Crystal, Case, Functional, Remark, "E_t − E_v (+4/+3), a-InGaZnO4 [eV]"
N on O's site near the interface of amorphous SiO2 on amorphous InGaZnO4, "2.5 Å into the amorphous InGaZnO4 from interface 1, at a site bonded to 1 Ga + 1 In + 1 Zn", HISS, one site in one model; a metastable level in HSE06; a nearby site is lower; a lower state of another sort isn't counted; includes a wider rearrangement of the stack; not converged with the cell's size; an unsure charge correction; the same calculation in HSE06 missed its lab check, 2.45